* gas-phase addition pathway from MoOF4 + BH3 to MoH(BH2O)F4: PBE0-D3(BJ)//ωB97X-D3(BJ) (remark: not checked against measurements) enthalpy of the singlet transition state for step 1 of 2 relative to the separated reactants at 298 K 1.5 kJ mol⁻¹
* InGaZnO4 in a low-density amorphous state at 4.75 g/cm³, O atom (bonded to 2 Ga and 1 Zn; 3.94 Å from the defect) at an O vacancy (charge 0; the missing O was bonded to 3 In; nearest metals In at 1.7 Å, In at 1.9 Å, In at 2.0 Å, Zn at 3.1 Å and Zn at 3.4 Å): r²SCAN (remark: not checked against measurements; a learned potential made the glass; with the core hole its sign may differ) initial-state chemical shift of the O 1s binding energy from its mean in the defect-free film -0.08 eV, O 1s binding energy shift in the initial-state approximation, relative to the same atom without the defect 0.03 eV